First-principles data

aluminum cluster (n = 2) on a bare RuO₂(110) substrate, unreacted adsorbed state / r2SCAN+rVV10 (remark: this method missed its lab check; rests on an intact structure that is metastable against reacting with the surface; the slab's magnetism may be an artefact; the heaped form may be barely stable, or a saddle) / energy of the heaped or upright form less the flat-lying form 3.70 eV
bismuth cluster (n = 5) on a bare TiC(100) substrate, unreacted adsorbed state / GGA-PBEsol (remark: the same calculation in r2SCAN+rVV10 missed its lab check; a larger cell may hold a lower, longer shape) / energy of the heaped or upright form less the flat-lying form 1.19 eV
rhenium cluster (n = 2) on a bare RuAl(110) substrate, unreacted adsorbed state / RPBE (remark: the same calculation in r2SCAN+rVV10 missed its lab check) / energy of the heaped or upright form less the flat-lying form 2.95 eV
a 2-atom Re cluster on α-cristobalite SiO2(101) with 2.4 OSiMe3 and 2.4 OH per nm², unreacted with the surface / HSE06+D3(BJ)//r2SCAN+rVV10 (remark: the same calculation in r2SCAN+rVV10 missed its lab check; may include a change of the surface itself; an atom lies within the surface; rests on an intact structure that is metastable against reacting with the surface) / energy of the heaped or upright form less the flat-lying form -0.44 eV
5-atom Zn cluster on the Cu(111) surface, unreacted adsorbed state / r2SCAN+rVV10 (remark: this method missed its lab check; a larger cell may hold a lower, longer shape) / energy of the heaped or upright form less the flat-lying form 0.24 eV
monolayer MoS₂ with an adsorbed Re_5 cluster, unreacted adsorbed state / GGA-PBEsol (remark: the same calculation in r2SCAN+rVV10 missed its lab check; the program warned about an electronic state) / energy of the heaped or upright form less the flat-lying form -2.88 eV
Co_5 cluster on TiN(111) with a full O termination in N lattice positions, H on every third O, unreacted adsorbed state / r2SCAN+rVV10 (remark: this method missed its lab check; a larger cell may hold a lower, longer shape; rests on an intact structure that is metastable against reacting with the surface; an idealized termination; the flat form isn't level) / energy of the heaped or upright form less the flat-lying form -0.07 eV
Sn_3 on clean C54 TiSi₂(001), unreacted adsorbed state / r2SCAN+rVV10 (remark: this method missed its lab check; rests on an intact structure that is metastable against reacting with the surface; the thin slab distorts; the surface is metastable, as it has a lower form) / energy of the heaped or upright form less the flat-lying form 2.50 eV
cluster of 4 Re atoms on the clean β-Si₃N₄(0001) surface, unreacted adsorbed state / GGA-PBEsol (remark: the same calculation in r2SCAN+rVV10 missed its lab check; the program warned about an electronic state; the surface is metastable, as it has a lower form; the flat form isn't level) / energy of the heaped or upright form less the flat-lying form -1.24 eV
Sb_2 on clean Ge(100)-p(2×2) with buckled dimers, unreacted adsorbed state / r2SCAN+rVV10 (remark: this method missed its lab check) / energy of the heaped or upright form less the flat-lying form 2.76 eV
a 4-atom Nb cluster on graphene, unreacted with the surface / rev-vdW-DF2 (remark: the same calculation in r2SCAN+rVV10 missed its lab check) / energy of the heaped or upright form less the flat-lying form -0.48 eV
adsorbed 4-atom Ni cluster on hydroxylated monoclinic-phase HfO₂(1̄11) carrying 2.3 terminal and 2.3 bridging OH per nm², unreacted adsorbed state / HSE06+D3(BJ)//r2SCAN+rVV10 (remark: the same calculation in r2SCAN+rVV10 missed its lab check) / energy of the heaped or upright form less the flat-lying form 1.00 eV
m-ZrO₂(1̄11)-supported Ir_4 cluster (bare support), unreacted adsorbed state / rev-vdW-DF2 (remark: the same calculation in r2SCAN+rVV10 missed its lab check) / energy of the heaped or upright form less the flat-lying form -0.30 eV
a 6-atom Mn cluster on bare GaAs(110), unreacted with the surface / HSE06+D3(BJ)//r2SCAN+rVV10 (remark: the same calculation in r2SCAN+rVV10 missed its lab check; a larger cell may hold a lower, longer shape; rests on an intact structure that is metastable against reacting with the surface; its magnetic state differs between methods; the flat form isn't level) / energy of the heaped or upright form less the flat-lying form 0.09 eV
a 3-atom Zn cluster on bare θ-TaN(0001), ending in Ta, unreacted with the surface / RPBE (remark: the same calculation in r2SCAN+rVV10 missed its lab check; the heaped form may be barely stable, or a saddle) / energy of the heaped or upright form less the flat-lying form 1.08 eV
a 4-atom Co cluster on bare α-MoO3(010), unreacted with the surface / rev-vdW-DF2 (remark: the same calculation in r2SCAN+rVV10 missed its lab check; may include a change of the surface itself; an atom lies within the surface; the flat form isn't level) / energy of the heaped or upright form less the flat-lying form 0.35 eV
6-atom Sn nanocluster on the (0001) face of 4H-SiC, with one hydrogen atom bound to each outermost silicon atom, unreacted adsorbed state / GGA-PBEsol (remark: the same calculation in r2SCAN+rVV10 missed its lab check) / energy of the heaped or upright form less the flat-lying form -1.87 eV
monolayer MoSe₂ with an adsorbed Nb_4 cluster, unreacted adsorbed state / GGA-PBEsol (remark: the same calculation in r2SCAN+rVV10 missed its lab check) / energy of the heaped or upright form less the flat-lying form -0.60 eV
5-atom Sn cluster on the Pt(111) surface, unreacted adsorbed state / RPBE (remark: the same calculation in r2SCAN+rVV10 missed its lab check) / energy of the heaped or upright form less the flat-lying form 2.07 eV
cluster of 4 Ag atoms on Mo(110) precovered with 0.5 ML of O at threefold sites in a (2×1) pattern, unreacted adsorbed state / RPBE (remark: the same calculation in r2SCAN+rVV10 missed its lab check; a larger cell may hold a lower, longer shape) / energy of the heaped or upright form less the flat-lying form -0.42 eV
Sb cluster of 4 atoms on the hydroxylated α-Al₂O₃(0001) surface, with 15.3 bridging OH per nm², unreacted adsorbed state / r2SCAN+rVV10 (remark: this method missed its lab check; the flat form isn't level) / energy of the heaped or upright form less the flat-lying form -1.65 eV
a 2-atom Fe cluster on monolayer 1T-HfS2, unreacted with the surface / rev-vdW-DF2 (remark: the same calculation in r2SCAN+rVV10 missed its lab check; rests on an intact structure that is metastable against reacting with the surface) / energy of the heaped or upright form less the flat-lying form 1.15 eV
monolayer MoTe₂ with an adsorbed In_3 cluster, unreacted adsorbed state / r2SCAN+rVV10 (remark: this method missed its lab check) / energy of the heaped or upright form less the flat-lying form 0.40 eV
platinum cluster (n = 2) on a bare NiAl(110) substrate, unreacted adsorbed state / RPBE (remark: the same calculation in r2SCAN+rVV10 missed its lab check) / energy of the heaped or upright form less the flat-lying form 2.65 eV
Zn_3 on ML 1T-PtSe₂, unreacted adsorbed state / GGA-PBEsol (remark: the same calculation in r2SCAN+rVV10 missed its lab check) / energy of the heaped or upright form less the flat-lying form -0.02 eV
6-atom Ti cluster on the Ag(111) surface, unreacted adsorbed state / GGA-PBEsol (remark: the same calculation in r2SCAN+rVV10 missed its lab check; rests on an intact structure that is metastable against reacting with the surface; the program warned about an electronic state) / energy of the heaped or upright form less the flat-lying form -0.47 eV
m-WO₃(001)-supported Cu_4 cluster (bare support), unreacted adsorbed state / HSE06+D3(BJ)//r2SCAN+rVV10 (remark: the same calculation in r2SCAN+rVV10 missed its lab check; the program warned about an electronic state; the flat form isn't level) / energy of the heaped or upright form less the flat-lying form -0.20 eV
In_5 on clean Si(100)-p(2×2) with buckled dimers, unreacted adsorbed state / rev-vdW-DF2 (remark: the same calculation in r2SCAN+rVV10 missed its lab check; the flat form isn't level) / energy of the heaped or upright form less the flat-lying form 0.27 eV
Sb_5 on ML 1T-SnS₂, unreacted adsorbed state / rev-vdW-DF2 (remark: the same calculation in r2SCAN+rVV10 missed its lab check) / energy of the heaped or upright form less the flat-lying form -1.39 eV
Nb_4 cluster on clean Si-Co-Si-trilayer-terminated CoSi₂(111), unreacted adsorbed state / RPBE (remark: the same calculation in r2SCAN+rVV10 missed its lab check; rests on an intact structure that is metastable against reacting with the surface; the flat form isn't level) / energy of the heaped or upright form less the flat-lying form 0.78 eV
a 4-atom Zn cluster on Ta(110), unreacted with the surface / r2SCAN+rVV10 (remark: this method missed its lab check) / energy of the heaped or upright form less the flat-lying form 1.07 eV
cluster of 6 In atoms on W(110) precovered with 0.5 ML of O at threefold sites in a (2×1) pattern, unreacted adsorbed state / GGA-PBEsol (remark: the same calculation in r2SCAN+rVV10 missed its lab check; a larger cell may hold a lower, longer shape; the flat form isn't level) / energy of the heaped or upright form less the flat-lying form 0.30 eV